Within RPA+ on HSE06's orbitals, migration of the boron interstitial in Si (-1 charge state) (remark: HSE06's gap at that k-point is only 0.35 eV in one structure, and the RPA is unsure at small gaps; The program warned of excitonic_instability and gap_may_close) is found to have a three-dimensional diffusion barrier of 0.59 eV. PrTe2Se [Cmcm] was studied in r²SCAN+rVV10, where its bulk interlayer spacing equals 12.81 Å and its nearest atom-pair distance across the interlayer gap equals 4.33 Å. Within r²SCAN+rVV10, a neutral gallium-site vacancy in InGa<sub>2</sub>As<sub>3</sub> (indium gallium arsenide) [Cc] (Wyckoff position 4a at (0.0, 0.42, -0.0), Ga-rich limit) (remark: ends as As on Ga's site beside a vacancy of As) is found to have a formation energy before relaxation of 3.99 eV. Within HSE06, S on P's site next to a vacancy of P in zinc-blende GaP [F-43m] (remark: S_P–v_P(-2) can rearrange into a lower defect; S_P–v_P can rearrange into a lower defect) is found to have a defect magnetic moment μ in the q = -2 state of 0 Bohr magnetons.